Calculated properties

According to transition-state theory on HSE06-D3(BJ)//r2SCAN+rVV10, bis(ethylcyclopentadienyl)ruthenium adsorbed on a full inhibitor layer of dichlorodimethylsilane (bound by SiMe2Cl2 + H* → SiC2H6Cl* + HCl; 2.8 per nm²), less one molecule per cell, on a-SiO<sub>2</sub> with a surface OH coverage of 4.1 per nm² (surface cell area 1.45 nm²) (remark: not checked against measurements; one patch of a glass that a learned potential made; the slab has a lower form; with estimated vibrations) has an activation energy of non-dissociative desorption at 250 °C (Arrhenius) of 0.82 eV, a log10 of the molecular desorption rate constant in s⁻¹ at 150 °C of 8.4, a log10 of the molecular desorption rate constant in s⁻¹ at 250 °C of 10.3 and a log10 of the molecular desorption rate constant in s⁻¹ at 350 °C of 11.6.